{"compound": "monoclinic ordered Ge2.5Si0.5N4", "space_group": "Pm", "system": "neutral v_{N} (site 6 of 8), 28-atom supercell, referenced to the pure elements", "method": "GGA-PBEsol", "formation energy [eV]": 2.61}
{"compound": "orthorhombic Fe2PtNi", "space_group": "Cmmm", "system": "neutral v_{Ni}, 32-atom supercell, referenced to the pure elements", "method": "GGA-PBEsol", "formation energy [eV]": 2.06}
{"compound": "orthorhombic Pd2Ni3(001) slab", "space_group": "Immm", "system": "film thickness 19.9 Å", "method": "MEAM (force field)", "surface energy [J/m2]": 1.82}
{"compound": "monoclinic SnGeSiN4", "space_group": "Cm", "system": "Sb_{Sn}, 1-in-4 replacement", "method": "GGA-PBE", "lattice constant a [Å]": 10.27, "lattice constant b [Å]": 6.049, "lattice constant c [Å]": 5.940, "mean distance from the doped site to its 6 nearest neighbours [Å]": 2.112, "change in volume per atom [%]": 0.929}
{"compound": "rhombohedral GeBiSbTe4", "space_group": "R3m", "system": "atomically thin sheet, layer count 2", "method": "DFT-LDA", "remark": "doubtful: it includes the strain energy of another functional's geometry", "cleavage energy [J/m2]": 0.28}
{"compound": "NiAs", "space_group": "Cm", "system": "Si substituting for As (site 2 of 2), 1 in 18", "method": "GGA-PBEsol", "density of states within about 0.4 eV of the Fermi level [states/eV per atom]": 0.491}
{"compound": "alpha-molybdic oxide", "system": "atomically thin sheet, layer count 2", "measured": "bulk MoO3 (Pnma): band gap = 2.9 eV (direct)", "method": "rev-vdW-DF2", "calculated band gap [eV]": 1.68}
{"compound": "Hf2NbN3", "space_group": "Immm", "system": "(001) surface, 9.5 Å film", "method": "GGA-PBEsol", "work function [eV]": 3.62}